hybrid DFT (HSE06) predicts that triclinic ZnInGaTeS3 (P1) has a high-frequency dielectric constant of 6.00, a refractive index of 2.45, a birefringence Δn of 0.060, a reflectance in the transparent region below the gap of 0.177 and an electronic part of the polarisability (αel) of 25.9 Å³ per formula unit.
DFT (r2SCAN) gives orthorhombic RuSeS (Pmn2_1) a high-frequency dielectric constant of 16.0, an ionic dielectric constant of 3.94, a refractive index of 4.00, a birefringence Δn of 0.335, a reflectance in the transparent region below the gap of 0.360 and an electronic part of the polarisability (αel) of 10.1 Å³ per formula unit.
hybrid DFT (HSE06) predicts that La2NiMnO6 (P21/c) has a high-frequency dielectric constant of 5.73, a refractive index of 2.39, a birefringence Δn of 0.032, a reflectance in the transparent region below the gap of 0.169 and an electronic part of the polarisability (αel) of 17.1 Å³ per formula unit.
DFT (r2SCAN) gives hexagonal Cs2I3O8(IO3) (P6_3) (remark: has imaginary modes) a high-frequency dielectric constant of 3.59, a refractive index of 1.90, a birefringence Δn of 0.117, a reflectance in the transparent region below the gap of 0.096, an electronic part of the polarisability (αel) of 35.5 Å³ per formula unit and a highest LO frequency of the IR-active modes of 848 cm^-1.
hybrid DFT (HSE06) gives monoclinic Ag2RuF6 (C2/m) a high-frequency dielectric constant of 3.03, a refractive index of 1.74, a birefringence Δn of 0.022, a reflectance in the transparent region below the gap of 0.073 and an electronic part of the polarisability (αel) of 12.8 Å³ per formula unit.
In experiments on Sc2Si2O7 (C2/m), the refractive index is 1.809 (thortveitite, single crystal, at 589 nm, greatest principal value). DFT (r2SCAN) predicts that thortveitite (Sc2Si2O7) (C2/m) has a high-frequency dielectric constant of 3.33, an ionic dielectric constant of 6.44, a refractive index of 1.83, a birefringence Δn of 0.077, a reflectance in the transparent region below the gap of 0.085 and an electronic part of the polarisability (αel) of 13.2 Å³ per formula unit.
r²SCAN+U and HSE06 gives rhombohedral Ba2ScWO6 (R-3m) a high-frequency dielectric constant of 5.95, an ionic dielectric constant of 24.1, a refractive index of 2.44, a birefringence Δn of 0.092, a reflectance in the transparent region below the gap of 0.175 and an electronic part of the polarisability (αel) of 20.5 Å³ per formula unit.
hybrid DFT (HSE06) gives monoclinic BaTiS4 (C2/c) a high-frequency dielectric constant of 5.11, a refractive index of 2.26, a birefringence Δn of 0.226, a reflectance in the transparent region below the gap of 0.150 and an electronic part of the polarisability (αel) of 22.7 Å³ per formula unit.
hybrid DFT (HSE06) gives triclinic PbCuAsO4 (P-1) a high-frequency dielectric constant of 3.92, a refractive index of 1.98, a birefringence Δn of 0.081, a reflectance in the transparent region below the gap of 0.108 and an electronic part of the polarisability (αel) of 12.6 Å³ per formula unit.
hybrid DFT (HSE06) predicts that tetragonal La5InS8 (I-4) has a high-frequency dielectric constant of 7.70, a refractive index of 2.77, a birefringence Δn of 0.037, a reflectance in the transparent region below the gap of 0.221 and an electronic part of the polarisability (αel) of 56.6 Å³ per formula unit.
hybrid DFT (HSE06) predicts that rhombohedral Zn2Fe3CrO8 (R-3m) has a high-frequency dielectric constant of 4.65, a refractive index of 2.16, a birefringence Δn of 0.013, a reflectance in the transparent region below the gap of 0.134 and an electronic part of the polarisability (αel) of 19.5 Å³ per formula unit.
hybrid DFT (HSE06) gives orthorhombic Ag2BO2F (Cmcm) a high-frequency dielectric constant of 3.13, a refractive index of 1.77, a birefringence Δn of 0.049, a reflectance in the transparent region below the gap of 0.077 and an electronic part of the polarisability (αel) of 8.89 Å³ per formula unit.
hybrid DFT (HSE06) gives orthorhombic Rb2FeF5 (Pnma) a high-frequency dielectric constant of 2.22, a refractive index of 1.49, a birefringence Δn of 0.015, a reflectance in the transparent region below the gap of 0.039 and an electronic part of the polarisability (αel) of 9.04 Å³ per formula unit.
r²SCAN+U+rVV10 and HSE06 gives triclinic C10H16CoO10 (P-1) a high-frequency dielectric constant of 2.62, an ionic dielectric constant of 1.92, a refractive index of 1.62, a birefringence Δn of 0.256, a reflectance in the transparent region below the gap of 0.056 and an electronic part of the polarisability (αel) of 26.1 Å³ per formula unit.
hybrid DFT (HSE06) predicts that orthorhombic Li2PdO2 (Immm) has a high-frequency dielectric constant of 4.31, a refractive index of 2.08, a birefringence Δn of 0.401, a reflectance in the transparent region below the gap of 0.122 and an electronic part of the polarisability (αel) of 6.45 Å³ per formula unit.
hybrid DFT (HSE06) gives orthorhombic SrDy2O4 (Pnma) a high-frequency dielectric constant of 3.72, a refractive index of 1.93, a birefringence Δn of 0.047, a reflectance in the transparent region below the gap of 0.101 and an electronic part of the polarisability (αel) of 11.6 Å³ per formula unit.
r²SCAN and HSE06 predicts that monoclinic AgMg3(CO3)4 (C2) has a high-frequency dielectric constant of 3.76, an ionic dielectric constant of 4.55, a refractive index of 1.94, a birefringence Δn of 0.503, a reflectance in the transparent region below the gap of 0.102 and an electronic part of the polarisability (αel) of 23.1 Å³ per formula unit.
DFT (r2SCAN) predicts that Sr3ZrF10 (Cmcm) (remark: has imaginary modes) has a high-frequency dielectric constant of 2.37, a refractive index of 1.54, a birefringence Δn of 0.030, a reflectance in the transparent region below the gap of 0.045, an electronic part of the polarisability (αel) of 14.5 Å³ per formula unit and a highest LO frequency of the IR-active modes of 597 cm^-1.
hybrid DFT (HSE06) gives trigonal Rb3NaW2O8 (P-3m1) a high-frequency dielectric constant of 2.55, a refractive index of 1.60, a birefringence Δn of 0.033, a reflectance in the transparent region below the gap of 0.053 and an electronic part of the polarisability (αel) of 21.0 Å³ per formula unit.
hybrid DFT (HSE06) predicts that monoclinic CaGaF5 (C2/c) has a high-frequency dielectric constant of 2.00, a refractive index of 1.41, a birefringence Δn of 0.004, a reflectance in the transparent region below the gap of 0.029 and an electronic part of the polarisability (αel) of 5.82 Å³ per formula unit.
DFT (r2SCAN) gives trigonal Rb2HfF6 (P-3m1) a high-frequency dielectric constant of 2.13, an ionic dielectric constant of 5.42, a refractive index of 1.46, a birefringence Δn of 0.017, a reflectance in the transparent region below the gap of 0.035 and an electronic part of the polarisability (αel) of 10.1 Å³ per formula unit.
hybrid DFT (HSE06) predicts that trigonal BaBi2O6 (P-31m) has a high-frequency dielectric constant of 3.76, a refractive index of 1.94, a birefringence Δn of 0.275, a reflectance in the transparent region below the gap of 0.102 and an electronic part of the polarisability (αel) of 18.0 Å³ per formula unit.
hybrid DFT (HSE06) predicts that monoclinic Ca2ZnIrO6 (C2/m) has a high-frequency dielectric constant of 5.82, a refractive index of 2.41, a birefringence Δn of 0.059, a reflectance in the transparent region below the gap of 0.171 and an electronic part of the polarisability (αel) of 17.1 Å³ per formula unit.
DFT (r2SCAN) gives tetragonal Li2U3O7(PO4)2 (I4_1/amd) a high-frequency dielectric constant of 3.14, an ionic dielectric constant of 4.93, a refractive index of 1.77, a birefringence Δn of 0.104, a reflectance in the transparent region below the gap of 0.078 and an electronic part of the polarisability (αel) of 32.0 Å³ per formula unit.